BaNi2Ge (P63/mmc) was studied in r2SCAN, where its average volume per atom equals 20.5 Å^3/atom.
ScIn3S6 (P21/m) was studied in r2SCAN, where its average volume per atom equals 21.0 Å^3/atom.
MnFe2Ni4Ga (Amm2) was studied in PET-OMat-S (machine-learned potential), where its average volume per atom equals 11.4 Å^3/atom.
NbRuRhAl (P4mm) was studied in PET-OMat-S (machine-learned potential), where its average volume per atom equals 14.9 Å^3/atom.
Within optB86b-vdW, RuPdSb (F-43m) is found to have an average volume per atom of 18.6 Å^3/atom.
Within r²SCAN+D3(BJ)-ATM, Ba5SrS6 (C2/m) is found to have an average volume per atom of 31.8 Å^3/atom.
Within PET-MAD-S 1.6 (machine-learned potential), Pd4Ge (Cmmm) is found to have an average volume per atom of 15.8 Å^3/atom.
Within MACE-MPA-0 (machine-learned potential), Sr2Ca4La (P3m1) is found to have an average volume per atom of 44.5 Å^3/atom.
Within PBEsol, Sc5RhPd4 (P4/mmm) is found to have an average volume per atom of 17.2 Å^3/atom.
La3Pt3InSn2 (Amm2) was studied in MACE-MPA-0 (machine-learned potential), where its average volume per atom equals 24.3 Å^3/atom.
HfTi2Cu4Si4 (Imm2) was studied in PBEsol, where its average volume per atom equals 13.7 Å^3/atom.
Zn2Se3O (Pn-3m) was studied in mBEEF, where its average volume per atom equals 18.3 Å^3/atom.